DFT results

PET-OMat-S+D3(BJ) (machine-learned potential) gives a sheet of InGa2Te3 (Cm) (1 layer) a formation energy per atom of -0.22 eV per atom.